r2SCAN meta-GGA run on Ta3W5 (space group Im-3m, #229) finished: calculated band-gap energy = 0.00 eV
HSE06 hybrid DFT run on NdMoBO6 (space group P2_1/c, #14) (remark: 4f levels left out) finished: calculated band-gap energy = 5.04 eV